First-principles data

Crystal & Symmetry & measured & Theory & Remark & E$_f$ [eV per atom] \\
\hline
monoclinic Hf1 O9 Pb3 Sn1 Zr1 & Pm & - & PBE & doubtful: it includes the strain energy of another functional's geometry & -2.11 \\
YMnSi & P4/nmm & - & PBEsol & - & -0.62 \\
monoclinic Bi1 Ge2 Sb1 Se1 Te4 & Cm & - & AM05 & doubtful: it includes the strain energy of another functional's geometry & -0.11 \\
tetragonal WO$_3$ & P4/ncc & WO3 (P21/c): formation enthalpy -201.45 kcal/mol, or -2.1839 eV/atom (298 K, yellow form) & BLYP & doubtful: it includes the strain energy of another functional's geometry & -2.29 \\
triclinic Ge2 O8 Si1 Sn1 & P1 & - & PBE & doubtful: it includes the strain energy of another functional's geometry & -1.69 \\
orthorhombic Ni1 Pt1 Si2 & Pmn2$_1$ & - & PBE & doubtful: it includes the strain energy of another functional's geometry & -0.54 \\
monoclinic In1 N3 Sc1 Y1 & P2/m & - & LDA & doubtful: it includes the strain energy of another functional's geometry & -1.41 \\
monoclinic Mo1 Se1 Te1 & C2/m & - & rev-vdW-DF2 & - & -0.44 \\